Calculated properties

r2SCAN meta-GGA run on orthorhombic disilicon dinitride oxide (Si2N2O) (No. 36) finished: elastic Debye temperature = 868.6 K